With r2SCAN, we obtain for BaSr4Ca2 (space group C2/m) a modulus of rigidity of 5.3 GPa, a modulus of elasticity in tension of 13.8 GPa, a Poisson's coefficient ν of 0.31, a crystal density of 2.52 g/cm^3, a modulus of hydrostatic compression of 12.1 GPa and a universal anisotropy of 8.3.
With r2SCAN, we obtain for WCr₃Ir₄ (space group I4/mmm) a modulus of rigidity of 148 GPa, a modulus of elasticity in tension of 369 GPa, a Poisson's coefficient ν of 0.24, a crystal density of 16.4 g/cm^3, a modulus of hydrostatic compression of 238 GPa and a universal anisotropy of 0.64.
With r2SCAN+U, we obtain for Fe3Sb(PO4)6 (space group R3) a modulus of rigidity of 32.0 GPa, a modulus of elasticity in tension of 76.3 GPa, a Poisson's coefficient ν of 0.19, a crystal density of 3.17 g/cm^3, a modulus of hydrostatic compression of 41.1 GPa and a universal anisotropy of 0.38.
With r2SCAN+U, we obtain for NiV₂O₄(SeO₃)₂ (space group P1̄) a modulus of rigidity of 50.5 GPa, a modulus of elasticity in tension of 122 GPa, a Poisson's coefficient ν of 0.21, a crystal density of 4.43 g/cm^3, a modulus of hydrostatic compression of 66.4 GPa and a universal anisotropy of 0.62.
With r2SCAN, we obtain for TaNb₁₄Ir (space group Cmmm) a modulus of rigidity of 29.3 GPa, a modulus of elasticity in tension of 83.6 GPa, a Poisson's coefficient ν of 0.43, a crystal density of 9.83 g/cm^3, a modulus of hydrostatic compression of 187 GPa and a universal anisotropy of 2.9.
With r2SCAN, we obtain for Ba₂MgZn₄In₃ (space group P4̄m2) a modulus of rigidity of 21.7 GPa, a modulus of elasticity in tension of 55.8 GPa, a Poisson's coefficient ν of 0.29, a crystal density of 5.88 g/cm^3, a modulus of hydrostatic compression of 43.5 GPa and a universal anisotropy of 0.38.
With r2SCAN, we obtain for Li₂BeSiS₄ (space group I4̄) a modulus of rigidity of 28.6 GPa, a modulus of elasticity in tension of 72.8 GPa, a Poisson's coefficient ν of 0.28, a crystal density of 2.09 g/cm^3, a modulus of hydrostatic compression of 54.1 GPa and a universal anisotropy of 1.3.
With r2SCAN, we obtain for Ca₂Ti₆O₁₁N₂ (space group Cm) a modulus of rigidity of 57.6 GPa, a modulus of elasticity in tension of 151 GPa, a Poisson's coefficient ν of 0.31, a crystal density of 3.71 g/cm^3, a modulus of hydrostatic compression of 125 GPa and a universal anisotropy of 1.0.
With r2SCAN, we obtain for TaIrSn (space group F-43m) a modulus of rigidity of 83.8 GPa, a modulus of elasticity in tension of 220 GPa, a Poisson's coefficient ν of 0.31, a crystal density of 13.8 g/cm^3, a modulus of hydrostatic compression of 198 GPa and a universal anisotropy of 0.04.
With r2SCAN+rVV10, we obtain for Ba₃FeUSe₆ (space group R3̄c) a modulus of rigidity of 28.5 GPa, a modulus of elasticity in tension of 72.0 GPa, a Poisson's coefficient ν of 0.26, a crystal density of 6.23 g/cm^3, a modulus of hydrostatic compression of 50.1 GPa and a universal anisotropy of 0.13.
With r2SCAN, we obtain for Y₆CrGe₂S₁₄ (space group P1) a modulus of rigidity of 29.1 GPa, a modulus of elasticity in tension of 76.0 GPa, a Poisson's coefficient ν of 0.30, a crystal density of 4.03 g/cm^3, a modulus of hydrostatic compression of 61.4 GPa and a universal anisotropy of 2.3.
Calculations on CaTi(SO₄)₃ (space group R3c) with r2SCAN yield a modulus of rigidity of 24.7 GPa, a modulus of elasticity in tension of 65.5 GPa, a Poisson's coefficient ν of 0.33, a crystal density of 2.52 g/cm^3, a modulus of hydrostatic compression of 60.2 GPa and a universal anisotropy of 5.8.